crystal	case	method	remark	result
(101) face of alpha-cristobalite SiO2 carrying 4.9 hydroxyls per square nanometre as single silanols	C atom (in C9H24HfN3; bonded to 3 H and N; one of 3 alike) of the adsorbed product of the step O-H* + Hf(NEtMe)4 → O-Hf(NEtMe)3* + HNEtMe, coverage 0.61 per nm²	HSE06 ΔSCF on r²SCAN+rVV10 geometries	not checked against measurements; the product may have lower forms	core-level C 1s binding-energy shift (relative to C bonded to 3 H and N in gaseous Hf(NEtMe)4, a mean over 4 such atoms) -0.24 eV
hydroxylated m-HfO2(-111) slab with 2.3 singly coordinated and 2.3 bridge-bonded OH groups per nm² of surface	C atom (in C8H18HfO2; bonded to O and 3 C; one of 2 alike) of the adsorbed product of the step O-H* + O-Hf(OtBu)3* → (O)2Hf(OtBu)2* + tBuOH (earlier: Hf(OtBu)4 binds at O-H and loses OtBu as tBuOH), coverage 0.76 per nm²	HSE06 ΔSCF on r²SCAN+rVV10 geometries	not checked against measurements; the product may have lower forms	core-level C 1s binding-energy shift (relative to C bonded to O and 3 C in gaseous Hf(OtBu)4) -0.40 eV
a-Al2O3 functionalized with OH at 7.2 groups/nm²	C atom (bonded to H and 2 C; one of 5 alike) of intact adsorbed SiPh(OMe)3, coverage 0.45 per nm²	r²SCAN ΔSCF on r²SCAN+rVV10 geometries	not checked against measurements; one small patch, and a learned potential made the glass; the surface is metastable, as it has a lower form	core-level C 1s binding-energy shift (relative to C bonded to H and 2 C in gaseous SiPh(OMe)3, a mean over 5 such atoms) 0.07 eV; initial-state part of the C 1s shift (relative to C bonded to H and 2 C in gaseous SiPh(OMe)3, a mean over 5 such atoms) 0.68 eV; final-state (screening) part of the C 1s shift (relative to C bonded to H and 2 C in gaseous SiPh(OMe)3, a mean over 5 such atoms) -0.61 eV
bare AlN(10-10)	C atom (in C6H16NSi; bonded to 3 H and C; C-C 1.54 Å; one of 3 alike) of reacted SiH3(NiPr2) (split into C6H16NSi (on Al and N) and H (on Al)), coverage 1.08 per nm²	r²SCAN ΔSCF on r²SCAN+rVV10 geometries	not checked against measurements; other products may be lower	core-level C 1s binding-energy shift (relative to C bonded to 3 H and C in gaseous SiH3(NiPr2)) 0.05 eV; initial-state part of the C 1s shift (relative to C bonded to 3 H and C in gaseous SiH3(NiPr2)) 1.63 eV; final-state (screening) part of the C 1s shift (relative to C bonded to 3 H and C in gaseous SiH3(NiPr2)) -1.58 eV
pristine Cu(111)	C atom (bonded to 3 H and C; one of 2 alike) of intact adsorbed iPrOH, coverage 1.14 per nm²	RPBE ΔSCF on r²SCAN+rVV10 geometries	not checked against measurements; the hole is probably overscreened in this small cell	core-level C 1s binding-energy shift (relative to C bonded to 3 H and C in gaseous iPrOH, a mean over 2 such atoms, after adding the adsorbate-free surface's work function) -1.07 eV
bare Ir(111)	C atom (in C2H5Ga; bonded to 3 H and C) of reacted GaEt3 (split into C2H5Ga (on Ir) and 2 × C2H5 (on Ir)), coverage 0.98 per nm²	PBEsol ΔSCF on r²SCAN+rVV10 geometries	not checked against measurements; other products may be lower; a charge-transfer final state, so the main line may lie higher	core-level C 1s binding-energy shift (relative to C bonded to 3 H and C in gaseous GaEt3, after adding the adsorbate-free surface's work function) -0.23 eV
SiO2/4H-SiC(1-100) interface	C atom (bonded to 1 C at 1.55 Å and 3 Si at 1.89 to 1.94 Å; bonded to the added C; 1.3 Å into the 4H-SiC from the interface) at C on Si's site (charge -1; spin moment 1 μB; 2.3 Å into the 4H-SiC from the interface) in a stack	HSE06 ΔSCF	atoms' shifts narrowly missed their lab check; one small model of the interface; the mean of any spin-split line	core-level C 1s binding-energy shift (relative to the mean line inside the 4H-SiC without the defect) 0.22 eV
4H-CSi	Sc-C pair (Sc_{Si}–C_{i}), 4H polytype, charge +1, on the Si site with 4 C at 1.88 to 1.89 Å and the C site with 4 Si at 1.89 Å, atom: C with 1 C at 1.26 Å, 1 Si at 1.82 Å and 1 Sc at 2.23 Å, part of the defect	HSE06 ΔSCF on r²SCAN geometries	such values missed their lab check	core-level C 1s binding-energy shift (relative to the mean over C's sites in the perfect crystal) 1.92 eV
bare β-Ga2O3(010)	C atom (bonded to H and 2 C) of intact adsorbed hexafluoroacetylacetone (enol), coverage 0.73 per nm²	HSE06 ΔSCF on r²SCAN+rVV10 geometries	not checked against measurements; the surface is metastable, as it has a lower form; at best metastable, as a reacted form is lower; a bond of the surface opens	core-level C 1s binding-energy shift (relative to C bonded to H and 2 C in gaseous Hhfac) -0.91 eV
Mo(110)-(2×1)-O (θ = 1/2, 3-fold hollow sites)	C atom (in C3H8N; bonded to 3 H and C) of reacted Zr(NEtMe)4 (split into C9H24N3Zr (on Mo and O) and C3H8N (on Mo)), coverage 0.55 per nm²	PBEsol ΔSCF on r²SCAN+rVV10 geometries	not checked against measurements; other products may be lower	core-level C 1s binding-energy shift (relative to C bonded to 3 H and C in gaseous Zr(NEtMe)4, after adding the adsorbate-free surface's work function) -0.25 eV
pristine W(110)	C atom (bonded to 2 H and 2 C) of intact adsorbed butanal, coverage 0.88 per nm²	RPBE ΔSCF on r²SCAN+rVV10 geometries	not checked against measurements	core-level C 1s binding-energy shift (relative to C bonded to 2 H and 2 C in gaseous butanal, 1.52 and 1.52 Å from its heavy neighbours, after adding the adsorbate-free surface's work function) -1.08 eV
amorphous Si2N2O slab with 1.7 NH2/nm², 3.4 OH/nm² and 3.4 NH/nm² on its surface	C atom (bonded to O and 2 C, and to N of the surface) of intact adsorbed hexafluoroacetylacetone (enol), coverage 0.85 per nm²	HSE06 ΔSCF on r²SCAN+rVV10 geometries	not checked against measurements; one small patch, and a learned potential made the glass; the surface is metastable, as it has a lower form; at best metastable, as a reacted form is lower	core-level C 1s binding-energy shift (relative to C bonded to O and 2 C in gaseous Hhfac, 1.31, 1.36 and 1.52 Å from its heavy neighbours) -0.73 eV
bare TiN(100)	C atom (in CO; bonded to O, and to Ti of the surface) of the adsorbed product of the step CoCp(CO)2 → Co(C5H5)(CO)* + CO*, coverage 0.86 per nm²	r²SCAN ΔSCF on r²SCAN+rVV10 geometries	not checked against measurements; the product may have lower forms	core-level C 1s binding-energy shift (relative to C bonded to O and Co in gaseous CoCp(CO)2, after adding the adsorbate-free surface's work function) -4.21 eV; initial-state part of the C 1s shift (relative to C bonded to O and Co in gaseous CoCp(CO)2, after adding the adsorbate-free surface's work function) -0.62 eV; final-state (screening) part of the C 1s shift (relative to C bonded to O and Co in gaseous CoCp(CO)2, after adding the adsorbate-free surface's work function) -3.59 eV
pristine Rh(111)	C atom (in C10H10Co2O4; bonded to O and Co, and to Rh of the surface) of reacted dicobalt hexacarbonyl tert-butylacetylene (split into C10H10Co2O4 (on Rh) and 2 × CO (on Rh)), coverage 1.01 per nm²	PBEsol ΔSCF on r²SCAN+rVV10 geometries	not checked against measurements; other products may be lower	core-level C 1s binding-energy shift (relative to C bonded to O and Co in gaseous CCTBA, a mean over 6 such atoms, after adding the adsorbate-free surface's work function) -2.42 eV
h-BN	C-Mg pair (C_{B}–Mg_{B}), at the measured lattice, charge 0, atom: C with 3 N at 1.30 to 1.41 Å, part of the defect	PBEsol ΔSCF on r²SCAN geometries	such values missed their lab check	core-level C 1s binding-energy shift (relative to C on N's site at charge -1) 8.07 eV
pristine Pt(111)	C atom (in CH3; bonded to 3 H, and to Pt of the surface; one of 2 alike) of reacted AlMe3 (split into CH3Al (on Pt) and 2 × CH3 (on Pt)), coverage 0.94 per nm²	PBEsol ΔSCF on r²SCAN+rVV10 geometries	not checked against measurements; other products may be lower	core-level C 1s binding-energy shift (relative to C bonded to 3 H and Al in gaseous AlMe3, after adding the adsorbate-free surface's work function) -0.69 eV